Simulation summary

## tetragonal NbCuSi (space group P4/nmm), (111) slab
r²SCAN results
surface formation energy: 1.95 J/m²

## orthorhombic Nb3BeC (space group Cmcm), (130) slab
r²SCAN results
surface formation energy: 2.56 J/m²

## monoclinic GeW2O8 (space group P2/c), (100) slab
r²SCAN results
remark: perhaps lowered by a distortion
surface formation energy: 0.56 J/m²

## orthorhombic Ca3HgO4 (space group Pmmn), (001) slab
r2SCAN+rVV10 results
surface formation energy: 0.69 J/m²

## Zr2SnC MAX phase (space group P63/mmc), (20-21) slab
r²SCAN results
surface formation energy: 1.71 J/m²

## Ru3Si (space group Fm-3m), (331) surface
r²SCAN results
remark: perhaps lowered by a distortion
surface formation energy: 1.95 J/m²

## tetragonal NbPd5Ag2 (space group I4/mmm), (001) slab
r²SCAN results
surface formation energy: 1.14 J/m²

## SrRh2Al10 (space group Cmcm), (001) surface
r²SCAN results
surface formation energy: 1.08 J/m²

## tetragonal KLiZnS2 (space group I-4m2), (001) slab
r2SCAN+rVV10 results
surface formation energy: 0.44 J/m²

## rhombohedral AlF3, (11-20) slab
r²SCAN results
surface formation energy: 1.12 J/m²

## tetragonal Be2PbSiP4 (space group I-4), (213) slab
r²SCAN results
remark: may be polar
surface formation energy: 0.88 J/m²

## orthorhombic Sr3CaO4 (space group Imm2), (010) slab
r²SCAN results
surface formation energy: 0.56 J/m²

## tetragonal Zr4AlGe7 (space group I-4m2), (114) slab
r²SCAN results
surface formation energy: 1.44 J/m²

## orthorhombic ErIrGe2 (space group Immm), (103) slab
r²SCAN results
surface formation energy: 1.20 J/m²

## tetragonal Sr2MnRuO6 (space group I4/m), (121) slab
r²SCAN results
surface formation energy: 1.26 J/m²

## tetragonal Sr2NiTaO6 (space group I4/m), (121) slab
r²SCAN results
surface formation energy: 1.21 J/m²